Calculated properties

Crystal  Symmetry  Theory  Remark  Result
ordered PtS0.5SeTe0.5  P3m1, #156  PW91  doubtful: it includes the strain energy of another functional's geometry  E_f -0.32 eV atom⁻¹
BiSb3Y4  Pm-3m, #221  r2SCAN  -  G_Hill 39.46 GPa; E_VRH 97.77 GPa; E_mix (ref. YBi and YSb, both Fm-3m) 2.945 meV/atom; ν_VRH 0.239; v_L (polycrystal) 4.250 km s⁻¹; shear sound speed (polycrystalline) 2.489 km s⁻¹
InN3Sc2  P21/m, #11  PBEsol  -  cell length a 5.518 angstrom; b-axis length 3.216 angstrom; lattice constant c 7.842 angstrom; ρ 5.890 g cm⁻³; mean NN distance 2.222 angstrom; conventional unit-cell parameter β 90.50 deg
Ba2CuO3  Immm  PBEsol  -  E_f -2.04 eV atom⁻¹